the CoAl (11-20) surface (space group R-3m, No. 166) (d_slab = 6.7 Å) was studied in DFT-PBEsol, where its work function equals 4.20 eV.

Within DFT-PBEsol, the SnSiO4 (010) surface (space group Cmmm, No. 65) (d_slab = 12.9 Å) is found to have a calculated band gap of 1.49 eV.

Within DFT-PBEsol, the (110) surface of B2 FeRh (space group Pm-3m) (10.5 Å film) is found to have a surface energy of 2.27 J/m2.

A neutral V(Si) center in ZnSiO3 (space group C2/m, No. 12) (relative to the pure elements, supercell of 30 atoms) was studied in SevenNet-0 (machine-learned potential), where its formation energy equals 11.71 eV.

FePCl (space group Pmn2_1, No. 31) was studied in DFT-PBE, where its volume equals 15.5 Å³/atom.

An atomically thin sheet of Sb4S3Se3 (space group P2/m, No. 10) (3 ML) was studied in PBE+D3(BJ), where its cleavage energy equals 0.32 J/m2.

the bcc Fe (111) surface (d_slab = 10.6 Å) was studied in DFT-PBE, where its work function equals 3.90 eV. Measurements on it find a work function of 4.81 eV (bcc, single crystal, (111) face, photoemission).

Within DFT-r2SCAN, Ge2BiSbSe5 (space group Cm, No. 8) (remark: doubtful: it includes the strain energy of another functional's geometry) is found to have a formation energy of -0.22 eV/atom.

CsLiH2O2 (space group Pm, No. 6) was studied in DFT-r2SCAN, where its calculated band gap equals 3.51 eV.

Within DFT-PBE, the CoNiSi4 (101) surface (space group P4/mmm, No. 123) (d_slab = 9.3 Å) is found to have a density of states within about 0.2 eV of the Fermi level of 0.232 states/eV per atom.

Within DFT-PBEsol, the anti-PbCl2-type Cs2Se (001) surface (d_slab = 5.3 Å) is found to have a surface energy of 0.12 J/m2.

Within DFT-PBEsol, TiMn2Sn (space group Ama2, No. 40) is found to have a formation energy of -0.05 eV/atom.

Within PBE+D3(BJ), an atomically thin sheet of 2H-TaS2 (2 ML) is found to have a density of states within about 0.2 eV of the Fermi level of 0.748 states/eV per atom.

Within DFT-PBEsol, a Pt(Ni) center in hcp Ni (space group P6_3/mmc, No. 194) (doped with 4.17% platinum) is found to have a density of states within about 0.4 eV of the Fermi level of 1.658 states/eV per atom, a spin polarisation near the Fermi level of -66.44 %, a net spin moment of the cell of 14.74 μB and a largest spin moment on one atom of 0.657 μB.

The (100) surface of LiLaSb2 (space group P4/nmm) (8.7 Å film) was studied in vdW-DF-cx, where its work function equals 3.78 eV.

A film, in (0001) orientation, of Ge3N4 (with a thickness of about 8 Å) was studied in DFT-PBE, where its lattice constant a equals 8.157 Å, its mean distance to the nearest neighbour equals 1.813 Å and its height between the outermost atoms equals 6.862 Å.